Calculated properties

Compound  Case  Functional  Remark  ¹⁷O quadrupole coupling C_Q (eQV_zz/h) [MHz]  η (EFG)
a-InGaZnO₄ (cooling rate 270 K/ps)  O atom (bonded to 2 In and 1 Ga; to 3 In and 1 Ga without the defect; 2.87 Å from the defect) at an O vacancy holding one H (charge +1; as H on metal; the missing O was bonded to 1 In and 3 Zn; nearest metals Zn at 1.9 Å, Zn at 2.3 Å, In at 2.6 Å, Zn at 2.9 Å and Ga at 3.2 Å)  r²SCAN  such values missed their lab check; a learned potential made the glass; includes a lasting rearrangement of the glass  5.49  0.49